Calculated properties

cubic K2CaPbI6 (space group No. 225) by SCAN → E_f -1.47 eV atom⁻¹